According to r²SCAN+rVV10, the reaction NH3 → NH2* + H* on clean Ru(0001) (1.01 nm² surface unit cell) (remark: this method missed its lab check on barriers) has an E$_a$ from the adsorbed state of 1.23 eV and an apparent activation energy relative to the separated reactants of -0.06 eV. According to RPBE//r²SCAN+rVV10, the etch step (*O)2Si(OH)2 + COF2(g) → (*O)2SiF(OH) + COF(OH)(g) (COF2 replacing OH) on hydroxylated (0001) surface of α-quartz SiO$_2$ with 9.7 geminal silanol groups nm⁻² (surface unit cell of 1.44 nm²) (remark: r2SCAN+rVV10 missed its lab check on barriers) has an intrinsic activation energy (relative to the adsorbed reactant) of 1.35 eV, an E$_{TS}$ relative to the separated reactants of 1.48 eV, a reverse activation energy from the adsorbed products of 2.31 eV and a highest overall barrier between any state and a later state, with the desorption step counted of 1.48 eV.